Formula & Symmetry & System & Theory & Remark & Result \\
\hline
Li/Ti co-substituted GaN in the layered hexagonal phase, kept flat, with cation-site fractions of 12.5% and 25%, respectively & - & σ = 0, single SQS configuration, Ga$_{30}$Ti$_{12}$Li$_{6}$N$_{48}$ & LDA & not checked against measurements & total energy relative to the wurtzite structure 152.4 meV per formula unit \\
monoclinic ZrO$_{2}$ & P2$_{1}$/c & gold atom occupying a zirconium lattice site (Au$_{\mathrm{Zr}}$), charge -2, spin 1/2, about C1 symmetry, nucleus: O with 2 Zr at 1.98 to 2.12 Å and 1 Au at 2.06 Å, 2.06 Å from the atom with the most spin & r2SCAN on HSE06 geometries & in a test radical the isotropic part was over 25% off the all-electron value & ¹⁷O hyperfine coupling (A$_{xx}$ + A$_{yy}$ + A$_{zz}$)/3 -61.7 MHz; A$_{dip}$(¹⁷O) (A∥ = A$_{iso}$ + 2A_dip) -14.7 MHz \\